Computed values

| Compound | Symmetry | Case | Theory | Remark | Result |
|---|---|---|---|---|---|
| magnesium cadmium selenide Mg<sub>2</sub>CdSe<sub>3</sub> | Cc, no. 9 | As-for-Se substitution (site 3 of 3), 5.56% As substitution | DFT (PBEsol) | - | net magnetic moment of the simulation cell (spin only) 1 μ_B; highest spin magnetic moment among all atomic sites 0.333 μ_B |
| CaIrO3-type magnesium metagermanate | - | Fe-for-Ge substitution, 8.33% Fe substitution | DFT (r2SCAN) | - | net magnetic moment of the simulation cell (spin only) 4 μ_B; highest spin magnetic moment among all atomic sites 3.270 μ_B |
| β-Sr2SiO4 | P21/c | Ni substituting for Si, 1 in 4 | DFT (PBEsol) | - | net magnetic moment of the simulation cell (spin only) 4 μ_B; highest spin magnetic moment among all atomic sites 1.881 μ_B |
| tetradymite-type Bi2Te2Se | R-3m | Re substituting for Bi, 1 in 14 | DFT (LDA) | - | net magnetic moment of the simulation cell (spin only) 2 μ_B; highest spin magnetic moment among all atomic sites 1.287 μ_B |
| Ti2VO6 | P42/mnm | neutral Ti vacancy, 36-atom cell | DFT (LDA) | - | net magnetic moment of the simulation cell (spin only) 0.000 μ_B; highest spin magnetic moment among all atomic sites 0.000 μ_B |
| silver aluminum sulfide | P3m1, no. 156 | W-for-Ag substitution, 1 out of 9 | PBEsol+SOC | doubtful: the moment doesn't fit the electron count, so bands are partly filled on this k-mesh | net magnetic moment of the simulation cell (spin only) 4.505 μ_B; highest spin magnetic moment among all atomic sites 2.294 μ_B; max. abs. orbital moment on a single atom 0.071 μ_B |
| ilmenite lithium niobate | - | Sc-for-Nb substitution, 1 out of 8 | DFT (PBEsol) | - | net magnetic moment of the simulation cell (spin only) 2 μ_B; highest spin magnetic moment among all atomic sites 0.276 μ_B |
| tetragonal sodium alanate | - | neutral Na vacancy defect, supercell size: 60 atoms | DFT (r2SCAN) | - | net magnetic moment of the simulation cell (spin only) 1 μ_B; highest spin magnetic moment among all atomic sites 0.058 μ_B |
| beryllium lanthanum chromium sulfide BeLa<sub>3</sub>CrS<sub>7</sub> | P6<sub>3</sub>, no. 173 | neutral S vacancy defect (site 2 of 3), supercell size: 24 atoms | TM | not the ground state | net magnetic moment of the simulation cell (spin only) 8 μ_B; highest spin magnetic moment among all atomic sites 3.438 μ_B |
| magnesium gallium mercury telluride Mg<sub>2</sub>GaHg<sub>5</sub>Te<sub>8</sub> | P1, no. 1 | close dopant pair | DFT (PBEsol) | doubtful | net magnetic moment of the simulation cell (spin only) 0.495 μ_B; highest spin magnetic moment among all atomic sites 0.056 μ_B; pair binding energy (negative = bound) 0.512 eV |
| tantalum niobium chromium carbide Ta<sub>3</sub>Nb<sub>2</sub>CrC<sub>6</sub> | P3m1, no. 156 | Ni-for-Cr substitution, 1 out of 4 | optPBE-vdW | doubtful | net magnetic moment of the simulation cell (spin only) 6.299 μ_B |
| Ga6N2P3As | P3m1 | neutral P vacancy (site 1 of 3), 36-atom cell | DFT (r2SCAN) | doubtful: the moment doesn't fit the electron count, so bands are partly filled on this k-mesh | net magnetic moment of the simulation cell (spin only) 1.125 μ_B; highest spin magnetic moment among all atomic sites 0.202 μ_B |
| scandium gallium aluminum nitride Sc<sub>2</sub>GaAlN<sub>4</sub> | I-4, no. 82 | neutral N self-interstitial, supercell size: 32 atoms | DFT (r2SCAN) | - | net magnetic moment of the simulation cell (spin only) 1 μ_B; highest spin magnetic moment among all atomic sites 0.180 μ_B |
| Fe<sub>3</sub>O<sub>3</sub>S<sub>2</sub>Sr<sub>2</sub> | Pbam, no. 55 | neutral Sr vacancy defect, supercell size: 40 atoms | HSE03 | - | net magnetic moment of the simulation cell (spin only) 50 μ_B; highest spin magnetic moment among all atomic sites 3.750 μ_B |
| Cs3TeO3F3 | R3 | S substituting for F, 1 in 9 | DFT (r2SCAN) | - | net magnetic moment of the simulation cell (spin only) 1 μ_B; highest spin magnetic moment among all atomic sites 0.466 μ_B |
| TaNbO5 | C2 | N substituting for O (site 2 of 6), 5% N | TASK | - | net magnetic moment of the simulation cell (spin only) 0.991 μ_B; highest spin magnetic moment among all atomic sites 0.622 μ_B |